Calculated properties

We ran PBEsol on Mg2CdS3 (Cc, no. 9) and found that its highest zone-centre vibration of the computed cell is 345.5 cm⁻¹ and its energy of mixing from CdS and MgS in the F-43m structure is -0.867 meV/atom.
We ran optB88-vdW on Rb2LuGaCl6 (R-3, no. 148) and found that its highest zone-centre vibration of the computed cell is 278.8 cm⁻¹.
When FeBe3 (P4/mmm, no. 123) is calculated with MACE-MPA-0 (machine-learned potential) (remark: not the ground state), the highest zone-centre vibration of the computed cell is 579.0 cm⁻¹.
We ran PBEsol on LiZrPdGa (I-4m2, no. 119) and found that its highest zone-centre vibration of the computed cell is 408.8 cm⁻¹.
When Ca2Pt2Ga (C2/m, no. 12) is calculated with PET-OMat-S (machine-learned potential), the highest zone-centre vibration of the computed cell is 223.4 cm⁻¹.
When Cs2ThBr6 (P-3m1, no. 164) is calculated with r²SCAN+D4, the highest zone-centre vibration of the computed cell is 189.1 cm⁻¹.
When BaMgSe2 (P4/mmm, no. 123) is calculated with PBEsol, the highest zone-centre vibration of the computed cell is 190.3 cm⁻¹.
We ran PBEsol on Ca2SeF2 (I4/mmm, no. 139) (remark: doubtful: it relaxed to a cell whose proportions differ from the given one's by over 8%) and found that its highest zone-centre vibration of the computed cell is 392.9 cm⁻¹.